Crystal  Space group  Case  Functional  Remark  Result
H-LaBO₃  -  Si substitutional on B (Si_B)  DD-RSH-CAM  -  E(+/-) - E_VBM 5.17 eV; E_CBM - E(+/-) 2.95 eV
ordered Mg₀.₅Hg₀.₅S  No. 160  (011̄8)-oriented surface, terminated by MgS (out of MgHgS₂) over MgHgS₂, from the bulk band edges  HSE06 hybrid DFT  -  ionization potential 6.54 eV
Ruddlesden–Popper Sr₃Ti₂O₇  -  Al substitutional on Ti (Al_Ti)  r²SCAN with HSE06 band edges  -  free-to-bound emission linewidth at 300 K (electron capture in charge state 0) 0.66 eV
Ba₂Si₅N₈  No. 31  La substitutional on Ba (La_Ba), site 2a at 0 0.12 0, in the growth that favours it most  r²SCAN with HSE06 band edges  further charges may be stable  formation energy with the Fermi level at midgap -0.22 eV
Au₃SnP₇  No. 11  P-site vacancy (V_P), site 2e at 0.26 0.25 0.71, in the growth that favours it most  r²SCAN with HSE06 band edges  further charges may be stable  formation energy E_f of the defect with charge 0 for a Fermi level at the top of the valence band 2.36 eV; formation energy E_f of the defect with charge -1 for a Fermi level at the top of the valence band 2.49 eV; formation energy E_f of the defect with charge -2 for a Fermi level at the top of the valence band 2.64 eV; formation energy E_f of the defect with charge -3 for a Fermi level at the top of the valence band 2.98 eV
eta2-CuAl  No. 12  dilute Co impurity  r2SCAN meta-GGA  it replaces Cu; with a chemical potential of -0.32 eV for the replaced atom  ΔH_sol (elemental solute reference) -0.80 eV
Sr₂AlNbO₆  No. 225  diffusion of interstitial Sr, ion charge: 2, path: the easiest  r²SCAN on a learned potential's paths  -  activation barrier for hopping 1.43 eV
CuIn  P6/mmm  (10-11) surface, ending in half a plane of Cu over In  r2SCAN meta-GGA  -  work function 4.20 eV
ordered GaAs₀.₈₇₅P₀.₁₂₅  No. 216  (110)-oriented surface, terminated by Ga₄As₃P over Ga₄As₄, from the bulk band edges  HSE06 hybrid DFT  -  ionization potential 5.33 eV
AlV₃O₉  No. 15  Al-site vacancy (v_Al), in the growth that favours it most  r²SCAN with HSE06 band edges  -  formation energy E_f of the defect with charge +3 for a Fermi level at the top of the valence band 1.59 eV; formation energy E_f of the defect with charge +2 for a Fermi level at the top of the valence band 2.08 eV; formation energy E_f of the defect with charge 0 for a Fermi level at the top of the valence band 4.49 eV; formation energy E_f of the defect with charge -3 for a Fermi level at the top of the valence band 11.50 eV
zinc-blende ZnS  -  S-site vacancy paired with a Na substitutional on Zn (V_S–Na_Zn)  r2SCAN meta-GGA  -  E_b for (Na_Zn–V_S)⁺ formed from Na_Zn⁻ + V_S²⁺ (energy released on pairing) 1.40 eV; E_b for (Na_Zn–V_S)⁻ formed from Na_Zn⁻ + V_S⁰ (energy released on pairing) 0.84 eV
MgPSeS₂  No. 12  Se-site vacancy (V_Se), in the growth that favours it most  r²SCAN+rVV10 with HSE06 band edges  further charges may be stable  formation energy with the Fermi level at midgap 1.02 eV